Computed values

Crystal & Symmetry & System & Method & Remark & Result \\
\hline
NiAl(110) with a terrace Br coverage of 4.3 nm⁻² & - & etch step *NiBr + *Br → NiBr2(g) (the Ni is an adatom, and takes Br from the terrace), 0.92 nm² cell & rev-vdW-DF2//r2SCAN+rVV10 & not checked against measurements; a structure isn't fully relaxed; the open-shell product is less sure & desorption energy of the gaseous reaction product 3.06 eV \\
gas-phase reaction SiH$_{2}$ClOH + H$_{2}$O → SiH$_{2}$(OH)$_{2}$ + HCl & - & - & transition-state theory with Eckart tunneling on PBE0-D3(BJ)//ωB97X-D3(BJ) & the same calculation in ωB97M-V missed its lab check on rates & log10 of the bimolecular rate constant in cm³/(molecule·s) at 100 °C (high-pressure limit) -23.3; log10 of the bimolecular rate constant in cm³/(molecule·s) at 200 °C (high-pressure limit) -21.3; log10 of the bimolecular rate constant in cm³/(molecule·s) at 300 °C (high-pressure limit) -20.0; log10 of the bimolecular rate constant in cm³/(molecule·s) at 400 °C (high-pressure limit) -19.1 \\
amorphous oxide with a metal composition of In:Ga:Zn = 2:3:1 & - & O atom (bonded to 2 In and 2 Ga; 2.45 Å from the defect) at an O vacancy holding two H (charge +2; as one H on metal and a hydroxyl; the missing O was bonded to 2 In and 2 Ga; nearest metals Ga at 1.9 Å, Ga at 2.4 Å, In at 2.5 Å, In at 3.0 Å and In at 3.4 Å) & DFT-r2SCAN & not checked against measurements; a learned potential made the glass; without the cell's charged background, about 0.2 eV higher per unit of positive charge; with the core hole its sign may differ & ΔE$_{B}$(O 1s, initial state) with respect to the pristine-film O average 0.69 eV; initial-state contribution to the O 1s binding energy shift, referenced to the same atom with no defect present 0.23 eV \\
clean (111)-oriented Cu$_{2}$O surface & - & C atom (in C2H5; bonded to 2 H and C, and to O of the surface) of reacted AlEt3 (split into C4H10Al (on Cu and O) and C2H5O (with O from the slab, with no bond to the surface)), coverage 0.81 per nm² & r2SCAN on r2SCAN+rVV10 geometries & another termination may be more stable; the surface is metastable, as it has a lower form; other products may be lower; less sure, as electrons probably drifted into a level that the hole pulls down & C Bader charge (core-hole state, incl. hole charge) -0.59 e; Bader electrons gained by the adsorbate upon core-hole creation (overestimates the charge transfer) 0.61 \\
(101) surface of α-cristobalite SiO$_{2}$ with 4.9 Q³ silanols/nm² & - & band of the Si-O stretch of OH bonded to Si (mixed with the motion of the slab's own bonds; the lower in wavenumber of 2 such; 3 modes per cell) at the reacting site after the step O-SiMe3* + MoO2Cl2 → O-MoO2Cl* + SiMe3Cl (earlier: SiMe3(NMe2) binds at O-H and loses NMe2 as HNMe2), 1.6 nm² cell & rev-vdW-DF2 & not checked against measurements; the product may have lower forms & out-of-plane IR intensity per cell 170 km/mol \\
lone Co adatom on the Pd-alloyed Al(111) surface, with Pd in 25% of top-layer sites & - & - & r2SCAN+rVV10 & the adatom is metastable, as it's lower once it enters or rearranges the surface; functionals disagree on its spin; the added element's arrangement is assumed & energy change on swapping places with a surface atom -0.703 eV \\
the aqueous equilibrium [Au(H2O)2]⁺ + C10H12N2O8⁴⁻ ⇌ [Au(C10H13N2O8)(OH)]³⁻ + H2O & - & ligand, in any protonation state: ethylenediaminetetraacetate & PBE0-D3(BJ)/SMD//B3LYP-D4 with no outer waters & the same calculation in ωB97M-V/SMD missed its lab check; the method's mean absolute error on like measurements is 10.0 log units & lg K for complex formation at 25 °C 22.2 \\
HfZrO4 & Pc & Sr on Hf's site next to interstitial H, polar orthorhombic phase, Hf and Zr in alternate (001) planes, charge 0, spin 1/2, about C1 symmetry & r2SCAN on HSE06 geometries & this charge is never the stable one & total spin-up minus spin-down population of the H atoms 0.00 electrons; total spin-up minus spin-down population of the Hf atoms -0.02 electrons; total spin-up minus spin-down population of the O atoms 1.00 electrons; total spin-up minus spin-down population of the Sr atoms 0.02 electrons; total spin-up minus spin-down population of the Zr atoms -0.01 electrons \\
bare 4H-SiC(11-20) & - & C atom (bonded to H and 2 C, and to Si of the surface) of intact adsorbed pyridine, coverage 0.93 per nm² & PBEsol ΔSCF on r2SCAN+rVV10 geometries & - & C 1s binding energy (referenced to the vacuum level of the adsorbate-free surface, calibrated to one measured line) 289.34 eV; ΔE$_{B}$(C 1s) relative to the substrate line 1.24 eV \\
cubic Y2O3 & Ia-3 & F on O's site, net spin 0 μB at charge +1 and 1 μB at charge 0 & DFT-HSE06 & from an extrapolated curve; such barriers missed their lab check, and real ones can be far lower & ΔE$_{b}$ for electron capture, q = +1 (classical, from potential energy curves along the configuration coordinate) 0.10 eV; Marcus-theory energy barrier to electron capture, initial charge +1 0.11 eV \\
excess carbon atom in a-Ti$_{35}$Si$_{22}$N$_{43}$ & - & in one cell, at the most stable site, with nearby atoms Si 1.85, Si 1.85, Si 1.86, Si 1.88 Å away, without zero-point energy & RPBE on rescaled r2SCAN geometries & not checked against measurements; a most stable site has a host atom moved to another place, and a lower one may have been missed; a learned potential made the glass & lowest-energy-site solution energy per atom vs. diamond -0.01 eV \\
scandium-doped Hf$_{0.75}$Zr$_{0.25}$O$_{2}$ in the polar Pca2_1 phase, Sc on 12.5% of cation sites with compensating V_O on 3.12% of O sites & - & stress-free, one quasi-random Hf21Zr7Sc4O62 cell, single domain, axis 1 the long one and 3 along the polarization as counted from fluorite & r2SCAN+rVV10 & functionals disagree widely & clamped-ion piezoelectric constant e33 0.50 C/m²; ionic contribution to the piezoelectric coefficient e33 -1.05 C/m² \\
aqueous equilibrium [La(HSO$_{4}$)(H$_{2}$O)$_{7}$]²⁺ + H$_{2}$O ⇌ [La(SO$_{4}$)(H$_{2}$O)$_{8}$]⁺ + H⁺ & - & ligand, in any protonation state: sulfate & ωB97M-V/SMD//B3LYP-D4 with no outer waters and a literature proton hydration energy & this method missed its lab check; the method's mean absolute error on like measurements is 4.1 log units & ionisation constant pKa at 25 °C -1.7; standard-state reaction Gibbs free energy (25 °C) -9.7 kJ/mol \\
cubic SrTiO3 & Pm-3m & Rh on Sr's site & DD-RSH-CAM & - & highest stable charge state 3 e; lowest stable charge state -1 e \\
gaseous Ga(C19H36N3)Cl2 (C19H36N3 has SMILES CC(C)N(C(=NC1CCCCC1)[N-]C1CCCCC1)C(C)C) & - & from the crystal with space group C2/c, 2 formula units per primitive cell, hypothetical packing copied from the Al analogue & rev-vdW-DF2 & - & permanent electric dipole moment (μ) 7.68 D; mean bond length ⟨d(Ga–Cl)⟩ 2.169 Å; mean bond length ⟨d(Ga–N)⟩ 1.970 Å \\
Ga-Zn-O in the amorphous phase (Ga:Zn at. ratio 1:1) & - & O atom (bonded to 2 Ga and 2 Zn; 3.88 Å from the defect) at an O vacancy with one H 2.4 Å away (charge -1; as H on metal; the missing O was bonded to 1 Ga and 2 Zn; the metals nearest to the vacant site are Ga at 1.4 Å, Zn at 1.6 Å, Zn at 1.7 Å, Ga at 3.3 Å and Ga at 3.4 Å) & HSE06 on r2SCAN geometries & such values missed their lab check; a learned potential made the glass; metals trap two of the electrons; the sign means little, as η is near 1 & ¹⁷O C_Q -2.67 MHz \\
the reaction CH2* → CH* + H* on Si-terminated TaSi2(10-12) precovered with 15.7 Si per nm² & - & 1.53 nm² cell & harmonic transition-state theory on r2SCAN+rVV10//rev-vdW-DF2 & the same calculation in rev-vdW-DF2 missed its lab check on clean surfaces' barriers; the layer has a lower arrangement that the search missed; the barrier may be too high, as the path starts above the reactants' lowest state; the surface itself rearranges; the layer is metastable; only an estimate, as no saddle converged & log10 of the forward rate coefficient in s⁻¹ at 200 °C -5.3; log10 of the forward rate coefficient in s⁻¹ at 300 °C -2.1; log10 of the forward rate coefficient in s⁻¹ at 400 °C 0.2 \\
S adsorbed on clean Ge(100)-p(2×2) with tilted dimers, 3.1 atoms/nm² & - & removal of one surface atom as GeS(g), 1.28 nm² cell & HSE06//r2SCAN+rVV10 & not checked against measurements; a rebuilt layer, which a real surface needn't reach; an upper bound & removal energy at the easiest site found, with any ligands taken from the surface 2.65 eV \\
In-Ga-O in the amorphous phase (In:Ga at. ratio 1:1) & - & O atom (bonded to 2 In and 1 Ga; 3.31 Å from the defect) at two interstitial H from a split H2 (charge 0; as one H on metal and a hydroxyl; the metals nearest to either H are In at 1.8 Å, Ga at 2.3 Å, In at 2.7 Å, In at 2.7 Å and In at 2.8 Å) & DFT-r2SCAN & such values missed their lab check; a learned potential made the glass & ¹⁷O C_Q 7.27 MHz; electric field gradient asymmetry parameter 0.25 \\
Mg1 O1 & - & N$_\text{O}$–N$_\text{O}$, charge +1, spin 1/2, about D2h symmetry, nucleus: O with 6 Mg at 2.06 to 2.15 Å, 3.35 Å from the atom with the most spin, mean of 8 alike & PBEsol on HSE06 geometries & this charge is never the stable one & Fermi contact hyperfine coupling a$_{iso}$ of ¹⁷O -0.71 MHz; electron–nuclear dipolar coupling constant T for ¹⁷O (A∥ = A$_{iso}$ + 2T) -0.62 MHz; quadrupolar coupling constant χ of oxygen-17 -0.68 MHz; Voronoi atomic spin population ρ 0.003 electrons \\
wurtzite GaN & P63mc & Be on Ga's site next to Mn on Ga's site, charge +1, spin 1, about Cs symmetry, nucleus: Mn with 4 N at 1.72 to 1.84 Å, part of the defect and with the most spin & PBEsol on HSE06 geometries & - & Voronoi atomic spin population ρ 1.759 electrons \\
acid hydrolysis of the Ge-Ge bond of Ge(OH)$_{3}$-GeH$_{3}$ with H$_{3}$O⁺ in aqueous solution (germanium cluster model) & - & 3 further explicit waters, etchant at 1 mol/L, associative path & r2SCAN-D4/SMD//B3LYP-D4 & this method missed its lab check; probably too high, as the hydronium must stay beside the bond & reactant-complex free energy at 25 °C, referenced to the free reactants 14.5 kJ/mol; Gibbs free energy of the first transition state (Ge-O bond formation and H transfer) relative to the separated reactants at 25 °C 38.2 kJ/mol; free energy of intermediate 1 (adduct) at 25 °C with respect to the separated reactants 40.1 kJ/mol; relative Gibbs energy of TS2 at 25 °C (Ge-Ge bond cleavage and 2 H transfers, separated reactants = 0) 195.0 kJ/mol; Gibbs free energy of the second intermediate (bond cleaved, new group on the central atom) relative to the separated reactants at 25 °C 190.4 kJ/mol; free energy of the product complex with respect to the isolated reactants at 25 °C 37.8 kJ/mol \\
cubic B1 N1 & #216 & O$_\text{N}$–H$_\text{i}$, charge 0, C3v symmetry, local vibrational mode: the highest of 2, mainly a stretch of B-H & DFT-r2SCAN & - & 1D anharmonic fundamental frequency along this mode 3015 1/cm; anharmonic v = 0 → 2 transition wavenumber 5966 1/cm; anharmonic fundamental ν$_{01}$ after H → D isotopic substitution 2211 1/cm; anharmonic H/D frequency ratio 1.364; anharmonic frequency shift relative to the harmonic value -2.1 % \\
In-Ga-O in the amorphous phase (In:Ga at. ratio 1:2) & - & O atom (neighbours Ga at 1.96 Å (which has 6 O), Ga at 1.98 Å (5 O), In at 2.18 Å (6 O), In at 2.26 Å (5 O)), defect-free, quenched sample 1, 1 eV broadening, energy scale calibrated to ZnO's measured peak & r2SCAN with a full core hole & not checked against measurements; a learned potential made the glass & X-ray absorption cross-section σ at O K-edge peak 1 of 2 1.09 Mb; σ$_{peak}$ (O K-edge, 2nd of 2 peaks) 0.95 Mb \\
Si at the Σ3 (112)[1-10] symmetric tilt grain boundary (coherent twin) in bcc W & - & substituting for W, 2.71 solute atoms per nm² & PBEsol + Landauer transport & the same calculation in r2SCAN missed its lab check on pure metals' clean boundaries; may not be converged & change in specific resistance relative to the clean grain boundary 0.409 fΩ m²; areal resistance 1.37 fΩ m²; mean electron reflection probability 55.9 %; G/A (Landauer) 0.4069 ×10¹⁵ S/m² \\
CH$_{2}$OH on C$_{6}$H$_{6}$-precovered Mo(110) (1.7 C$_{6}$H$_{6}$/nm²) & - & 1.75 nm² cell & RPBE//rev-vdW-DF2 & the same calculation in rev-vdW-DF2 missed its lab check on clean surfaces; the clean surface's cell may differ in width & shift in adsorption energy vs. the clean surface (positive if weaker) 0.22 eV \\
amorphous In-Ga-Zn oxide (In:Ga:Zn = 1:2:1) & - & O atom (bonded to 2 Ga; 1.75 Å from the defect) at interstitial H (charge -1; as a hydroxyl; nearest metals Zn at 2.3 Å, Ga at 2.6 Å, In at 2.7 Å, In at 2.7 Å and In at 2.8 Å) & DFT-r2SCAN & such values missed their lab check; a learned potential made the glass; metals trap two of the electrons, and in HSE06 such forms are almost never as stable as charge +1; includes a lasting rearrangement of the glass & ¹⁷O C_Q 5.64 MHz; electric field gradient asymmetry parameter 0.32 \\
Si-O bond scission in Si(CH$_{3}$)$_{2}$(OH)-OSiH$_{3}$ (low-k OSG cluster model) by aqueous HF in the presence of H$_{3}$PO$_{4}$ & - & 3 further explicit waters, etchant at 1 mol/L, its parts already together, associative path & PBE0-D3(BJ)/SMD//B3LYP-D4 & this method missed its lab check; the change with temperature is unreliable & common logarithm of the transition-state theory (TST) rate per bond per second with 1 molar pre-associated etchant at 80 °C 0.6; common logarithm of the transition-state theory (TST) rate per bond per second with 1 molar pre-associated etchant at 160 °C 1.0 \\
(111) surface of silicon with one Br atop every top-layer Si atom & - & etch step F(g) → F (on the site's own Si), with none of the surface's bonds parted (the first reaction of F• near the Si-Si back bond of (*Si)3SiBr), 1.15 nm² cell & r2SCAN+rVV10 & its electronic state is in doubt; the etchant has already bound at the start; the saddle may be that of another motion & zero-point energy correction to the activation barrier, measured from the initial state of the path -0.03 eV; ZPVE correction to the saddle-point energy relative to isolated reactants 0.03 eV \\
aqueous cleavage of the Ge-Si bond of Ge(OH)2-Si on an edge of a ten-atom cage cut from silicon and capped with H, as on a (100) face, with Si elsewhere (a cluster model of SiGe) by HF & - & 3 further explicit waters, etchant at 1 mol/L, associative path & ωB97M-V/SMD//B3LYP-D4 & this method missed its lab check & reactant-complex free energy at 25 °C, referenced to the free reactants 13.5 kJ/mol; free energy of the Ge–F bond-forming transition state TS1 relative to the isolated reactants at 25 °C 60.5 kJ/mol; free energy of intermediate 1 (adduct) at 25 °C with respect to the separated reactants 53.9 kJ/mol; Gibbs free energy of the second intermediate (bond cleaved, new group on the central atom) relative to the separated reactants at 25 °C 121.6 kJ/mol; Gibbs free energy of TS3 (2 H transfers) relative to the separated reactants at 25 °C 128.7 kJ/mol; free energy of the product complex with respect to the isolated reactants at 25 °C -3.4 kJ/mol \\
Si-O bond breaking in silicon oxynitride (modeled by the cluster Si(NH$_{2}$)(OH)$_{2}$-OSiH$_{3}$) by H2O with assistance from NH$_{3}$ in aqueous solution & - & 3 further explicit waters, etchant at 1 mol/L, associative path & B3LYP-D4/C-PCM & this method missed its lab check; probably overstates the barrier, as another protonated group would leave first & rise in G at 25 °C evaluated between the same two points as the ωB97M-V barrier 46.6 kJ/mol \\
clean (0001) surface of ruthenium & - & band of the skeletal bend at CH bonded to two C and two Ru (mixed with the skeletal bend at CH bonded to two C and Ru; Ru-C stretch of CH bonded to two C and Ru; one mode per cell) at the reacting site after the step RuCp2 → Ru(C5H5)* + C5H5*, 1.0 nm² cell & rev-vdW-DF2 & not checked against measurements; the product may have lower forms & out-of-plane IR intensity per cell 0.0 km/mol \\